Computed values

r²SCAN+U gives Li3NiCoMnO6 (space group #5) a conduction-band effective mass along the [101] axis of 2.0 m0, a m_e* along b of 31 m0 and a conduction-band effective mass along the [10−1] axis of 33 m0.

DFT-r2SCAN predicts that CsPaB2O6 (space group #31) has a m_e* along b of 13 m0.

r²SCAN+rVV10 predicts that LiIn(IO3)4 (space group P-1) has an effective mass of electrons at an angle of 11° to [1−10] of 0.99 m0, an effective mass of electrons at an angle of 17° to [101] of 1.5 m0 and an effective mass of electrons at an angle of 29° to [11−1] of 1.6 m0.

DFT-r2SCAN gives AgMgRuF6 (space group #163) an electron eff. mass (ab plane) of 21 m0.

r²SCAN+U predicts that CaCrP2O7 (space group #2) has a conduction-band effective mass at 2° to the b direction of 12 m0.

r²SCAN+rVV10 gives HgCdSeS (space group R3m) an electron eff. mass (ab plane) of 0.035 m0 and a m_e* along c of 0.067 m0.

DFT-r2SCAN predicts that LaCrPuO6 (space group #163) has an electron eff. mass (ab plane) of 33 m0 and a m_e* along c of 35 m0.

r²SCAN+rVV10 predicts that La3AgGeSe7 (space group #173) has an electron eff. mass (ab plane) of 1.0 m0 and a m_e* along c of 0.47 m0.

r²SCAN+U gives Fe2TiO4 (space group C2/c) a conduction-band effective mass 5° off the bc-plane normal of 1.0 m0, an effective mass of electrons at an angle of 5° to the crystallographic c axis of 1.4 m0 and a m_e* along b of 4.8 m0.

DFT-r2SCAN predicts that Mg2TiSnO6 (space group #146) has an electron eff. mass (ab plane) of 1.9 m0 and a m_e* along c of 1.9 m0.

DFT-r2SCAN predicts that BaFe2Se4 (space group #87) has an electron eff. mass (ab plane) of 2.1 m0 and a m_e* along c of 3.0 m0.

r²SCAN+rVV10 gives Ca2TeBr2 (space group #164) an electron eff. mass (ab plane) of 0.48 m0 and a m_e* along c of 0.86 m0.

DFT-r2SCAN gives Cu4ZrS4 (space group I-42m) an electron eff. mass (ab plane) of 0.53 m0 and a m_e* along c of 9.5 m0.

r²SCAN+rVV10 predicts that Cs2RbCa2Cl7 (space group I4/mmm) has an electron eff. mass (ab plane) of 0.43 m0 and a m_e* along c of 0.53 m0.

r²SCAN+rVV10 predicts that KCu2IBr2 (space group #11) has an electron effective mass m_e* at 9° from a of 0.32 m0, a m_e* (9° from c*) of 0.41 m0 and a m_e* along b of 0.42 m0.

DFT-r2SCAN predicts that Ag5BiO4 (space group #14) has a m_e* (7° from c*) of 1.1 m0, a m_e* along b of 6.2 m0 and an electron effective mass m_e* at 7° from a of 11 m0.

DFT-r2SCAN gives Ba2CeCu2S5 (space group #12) a m_e* along b of 6.7 m0.

DFT-r2SCAN predicts that Ba2SrCrN4 (space group #59) has a m_e* along a of 0.48 m0, a m_e* along b of 1.2 m0 and a m_e* along c of 1.9 m0.

r²SCAN+rVV10 gives RbYZnBr6 (space group #149) an electron eff. mass (ab plane) of 0.63 m0 and a m_e* along c of 1.2 m0.

r²SCAN+U gives CuNi2TeO6 (space group #1) an effective mass of electrons at an angle of 13° to [011] of 3.0 m0, an effective mass of electrons at an angle of 11° to [11−1] of 3.9 m0 and an effective electron mass at 23° to the b* axis of 25 m0.

DFT-r2SCAN predicts that Na4Sc3AsS8 (space group #166) has an electron eff. mass (ab plane) of 0.96 m0 and a m_e* along c of 1.4 m0.

DFT-r2SCAN predicts that Ag2CuF4 (space group #65) has a m_e* along c of 2.5 m0 and a m_e* along a of 7.5 m0.

r²SCAN+rVV10 gives Rb8Sb2Se (space group #71) a m_e* along a of 0.19 m0, a m_e* along c of 0.21 m0 and a m_e* along b of 0.23 m0.

r²SCAN+rVV10 predicts that C28H30N4O14S2 (space group P-1) has an effective mass of electrons at an angle of 2° to [110] of 5.7 m0 and a m_e* (9° from c*) of 46 m0.

r²SCAN+rVV10 predicts that Na3TlPu2Se6 (space group #12) has a m_e* along a of 4.9 m0 and a m_e* along b of 13 m0.

DFT-r2SCAN predicts that Ac3O4At (space group P4/mmm) has an electron eff. mass (ab plane) of 0.22 m0 and a m_e* along c of 0.95 m0.

r²SCAN+rVV10 predicts that Ba2MnScS5 (space group #36) has a m_e* along c of 1.9 m0, a m_e* along a of 3.0 m0 and a m_e* along b of 4.9 m0.

r²SCAN+U gives LuMn2O5 (space group #55) a m_e* along c of 1.5 m0, a m_e* along b of 16 m0 and a m_e* along a of 27 m0.

DFT-r2SCAN gives FrCuGaF6 (space group #74) a m_e* along a of 4.8 m0, a m_e* along b of 41 m0 and a m_e* along c of 46 m0.

DFT-r2SCAN gives MgMn2S4 (space group I41/amd) an electron eff. mass (ab plane) of 0.53 m0 and a m_e* along c of 0.87 m0.

DFT-r2SCAN predicts that Ba3Ga4O9 (space group #2) has an effective electron mass at 16° to the b* axis of 0.37 m0, a m_e* (15° from c*) of 0.40 m0 and an electron effective mass m_e* at 6° from a of 0.42 m0.

DFT-r2SCAN predicts that CsGeH3 (space group #62) has a m_e* along c of 0.69 m0, a m_e* along b of 0.93 m0 and a m_e* along a of 1.0 m0.